{"compound": "O vacancy decorated with NH near the interface of amorphous Al2O3 on amorphous InGa3Zn2O8", "system": "0.7 Å deep in a-Al2O3, measured from interface 1", "method": "r²SCAN", "remark": "one site in one model; shallow levels aren't counted; includes a wider rearrangement of the stack", "stable defect charge at EF − EV = 0, with EV that of a-InGa3Zn2O8 [e]": 2, "stable defect charge for the Fermi level at the bottom of the conduction band of amorphous InGa3Zn2O8 [e]": 0.00}
{"compound": "CCHCHCCCH2CC* dissociation to CCHCHCCCHCC* + H* at the (211) surface of iridium", "method": "harmonic transition-state theory on r2SCAN+rVV10//rev-vdW-DF2", "remark": "the same calculation in rev-vdW-DF2 missed its lab check on barriers", "200 °C forward rate constant, log10(k/s⁻¹)": 3.3, "300 °C forward rate constant, log10(k/s⁻¹)": 5.0, "400 °C forward rate constant, log10(k/s⁻¹)": 6.3, "base-10 logarithm of the per-site reverse rate constant in s⁻¹ at 300 °C and unit coverages": 3.1}